DFT results

RuTi (Pm-3m), vacancy-mediated migration of iridium, on Ru's site, paired with a vacancy of Ru by r²SCAN (remark: not checked against measurements; an upper bound; activation energies built on it missed their lab check) -> Em (3D) 4.96 eV, E_saddle,max (solute hops) − E_min (solute–vacancy pair) 4.33 eV